Simulation summary

Q: What does HSE06 (relaxed in HSE06) give for a-In-Ga-Sn-O (In:Ga:Sn = 1:1:1) containing an H_i defect (remark: a learned potential made the glass; probably too shallow; leaves out levels buried in the valence band)?
A: The standard deviation over sites of the occupied Kohn-Sham level of H, charge -1 is 0.26 eV.

Q: What does r2SCAN meta-GGA give for a-In-Ga-Sn-O (In:Ga:Sn = 4:1:1) containing an H_i defect (remark: a learned potential made the glass; probably too shallow; leaves out levels buried in the valence band)?
A: The standard deviation over sites of the occupied Kohn-Sham level of H, charge -1 is 0.17 eV.